Calculated properties

AgAuTe2 in No. 156
functional: PBEsol
density of states within about 0.2 eV of the Fermi level: 0.686 states/eV per atom
mean Fermi velocity: 5.607 10⁵ m/s
shear modulus (Hill average): 4.73 GPa
Young's modulus (Hill average): 13.80 GPa
elastic constant C11: 53.99 GPa
elastic constant C12: 51.27 GPa